With r²SCAN, we obtain for c-S2Ti a lowest optical phonon at the zone centre (negative if imaginary) of -58.43 cm⁻¹.

With LDA+U, we obtain for rhombohedral Ni3O6Pt (R3) a magnetic moment of 0.00 μB/atom.